DFT results

At the DFT-r2SCAN level, the (110) Sc3AlO surface (Pm-3m) shows an E_surf of 1.65 J/m^2.
According to DFT-r2SCAN, the (211) LaNiC2 surface (Amm2) (no spin) has an E_surf of 1.44 J/m^2.